Calculated properties

| Crystal | Symmetry | Theory | Cell volume per atom [A^3/atom] |
|---|---|---|---|
| La2NiSiS6 | P4/mmm | PET-OMat-S (machine-learned potential) | 19 |